Cs2BiF6 (space group No. 164), (10-10)-oriented surface, 16.8 Å thick film
functional: PBEsol
remark: doubtful: the average over energy may be far from the value at the Fermi level itself, and can even change the other way
electronic DOS in a window of about ±0.2 eV centered on the Fermi energy: 0.559 states/eV per atom

PdRuF6 (space group No. 148)
functional: PBEsol
Voigt–Reuss–Hill shear modulus: 22.32 GPa
Hill-averaged Young's modulus: 55.61 GPa
single-crystal elastic constant C11: 57.55 GPa
single-crystal elastic constant C12: 11.73 GPa
single-crystal elastic constant C13: 32.43 GPa
single-crystal elastic constant C33: 77.04 GPa

AgBiSTe (space group No. 129)
functional: PBEsol
atomic volume: 24.4 Å^3/atom

TaNi4Al5 (space group No. 123), (110)-oriented surface, 6.0 Å thick film
functional: r2SCAN
work function φ: 4.67 eV